First-principles data

compound	symmetry	case	method	remark	result
BaRhO6I	P312	at 10 GPa	HSE06	doubtful: two programs disagree under PBEsol	calculated min. direct gap 4.058 eV
Pb4MnSe2Te3	I4mm	+2.4% biaxial strain in the (001) plane	PBEsol+U	not the ground state	magnetization M 0.50 μB/atom